Within rigid-ion Morse (force field), ordered Sn₀.₅Si₀.₅O₂ (space group Pc) (remark: doubtful: it relaxed to a cell whose proportions differ from the given one's by over 8%) is found to have a volume of 16.6 Å³ per atom.

Zn₄Hg₄S₄Te₃Se (space group P3m1) was studied in HSE06, where its calculated band gap equals 0.66 eV.

Ge_Al in InAlZnO₄ (space group R3m) (1 in 4) was studied in GGA-PBE, where its calculated widest gap near the Fermi level equals 1.346 eV and its calculated gap between filled and empty levels equals 0.000 eV.

The (100) surface of SnGeO4 (space group Cmmm) (16.3 Å film) was studied in r²SCAN (remark: doubtful: it includes the strain energy of another functional's geometry), where its surface energy equals 1.36 J/m².

A neutral S vacancy (site 1 of 2) in Pt3S2Se4 (space group P3m1) (36-atom cell, from the pure elements) was studied in rev-vdW-DF2, where its defect formation energy equals 1.87 eV.

A (1 1 0)-oriented surface of rock-salt zinc oxide (10.7 Å film) was studied in GGA-PBEsol (remark: doubtful: it includes the strain energy of another functional's geometry), where its surface energy equals 1.62 J/m².

Within GGA-PBEsol, the (110) surface of GeSe2 (space group I-42d) (12.9 Å film) is found to have a calculated band gap of 1.43 eV. In experiments on bulk GeSe2 (amorphous), the optical gap is 2.18 eV (298 K, Tauc gap).

Within SevenNet-0 (machine-learned potential), a (1 0 0)-oriented surface of rutile titanium dioxide (9.2 Å film) is found to have a surface energy of 0.55 J/m². As measured, TiO2 (rutile, P42/mnm) has a mean surface energy of 2.2 J/m² (surface enthalpy).

Within GGA-PBEsol, a (0 1 0)-oriented surface of Ge₂N₂O (space group Cmc2₁) (5.8 Å film) is found to have an electron affinity of 5.06 eV.

Within r²SCAN, a (112̄0)-oriented surface of NbWCN (space group P3m1) (5.8 Å film) is found to have a surface energy of 3.44 J/m².

ordered HgSe₀.₇₅S₀.₂₅ (space group P4̄3m) was studied in RPBE+D3, where its volume equals 29.2 Å³ per atom.

A (1 0 0)-oriented surface of D0a NbNi₃ (4.3 Å film) was studied in LDA, where its work function equals 4.86 eV.